Calculated properties

tetragonal ordered NbNiSi0.25Ge0.75 (I4mm), +0.75% uniaxial strain along [110] / r²SCAN / density of states N(E) averaged over approximately E_F ± 0.4 eV: 0.697 states/eV per atom / energy difference ΔE with respect to the unstrained lattice: 0.497 meV per atom / axial stress under uniaxial loading (tensile positive): 1.345 GPa
monoclinic In2BNSb2 (Cm) / PET-OMat-S (machine-learned potential) / average volume per atom: 22 Å³ per atom